Ta-Nb-W-Co compound Ta3NbW2Co2 [Pmm2, #25]
functional: optB88-vdW
density of states within about 0.2 eV of the Fermi energy: 0.913 states/eV per atom

Re3Si [Fm-3m], on the lattice of Ti3Si
functional: DFT-PBEsol
density of states within about 0.2 eV of the Fermi energy: 0.903 states/eV per atom

cubic perovskite lanthanum titanium trioxide, at 16 GPa
functional: mBEEF
density of states within about 0.2 eV of the Fermi energy: 0.391 states/eV per atom

Mn-Zn compound MnZn [P4/mmm, #123]
functional: TPSS
density of states within about 0.2 eV of the Fermi energy: 0.706 states/eV per atom
mean carrier speed at the Fermi energy: 3.914 10⁵ m/s
spin polarisation near the Fermi level: -46.10 %
max. atomic spin moment m_s: 2.878 μB
experiment: Mn0.50Zn0.50 (alloy, β1, CsCl type, Pm-3m): ordered moment = 3.4 μB (for Mn, canted, total Mn moment, neutron diffraction)

SrMnZnAs (strontium manganese zinc arsenide) [P4/nmm, #129], on the lattice of SrMnZnP
functional: DFT-PBEsol
density of states within about 0.2 eV of the Fermi energy: 0.532 states/eV per atom
spin polarisation near the Fermi level: 3.28 %
max. atomic spin moment m_s: 1.744 μB

Hf2FeSi (hafnium iron silicide) [Cmcm, #63]
functional: DFT-HSE06
density of states within about 0.2 eV of the Fermi energy: 0.336 states/eV per atom
spin polarisation near the Fermi level: 6.61 %
max. atomic spin moment m_s: 2.028 μB

La1 Pd1 Pt1 Sc1 Zn4 [Amm2, #38]
functional: DFT-r2SCAN
density of states within about 0.2 eV of the Fermi energy: 0.561 states/eV per atom

Ir-Co-Ni compound IrCo3Ni3 [R3m, #160]
functional: DFT-r2SCAN
density of states within about 0.2 eV of the Fermi energy: 1.046 states/eV per atom
spin polarisation near the Fermi level: -66.98 %
max. atomic spin moment m_s: 2.025 μB

Pd8Mn [I4/mmm]
functional: DFT-r2SCAN
density of states within about 0.2 eV of the Fermi energy: 0.857 states/eV per atom
spin polarisation near the Fermi level: -30.22 %
polycrystalline shear modulus in the Voigt-Reuss-Hill approximation: 62.70 GPa
Young's modulus (Voigt–Reuss–Hill average): 167.9 GPa
c11: 278.7 GPa
c12: 95.09 GPa

CaZnBiSb (calcium zinc bismuth antimonide) [I4/mmm, #139]
functional: r2SCAN+SOC
density of states within about 0.2 eV of the Fermi energy: 0.155 states/eV per atom

LaRu2Ge (lanthanum ruthenium germanide) [Cmcm, #63]
functional: DFT-PBEsol
density of states within about 0.2 eV of the Fermi energy: 0.690 states/eV per atom

SrNiRuGe2 (strontium nickel ruthenium germanide) [I-4m2, #119], -0.8% biaxial strain in the (100) plane
functional: vdW-DF-cx
density of states within about 0.2 eV of the Fermi energy: 0.380 states/eV per atom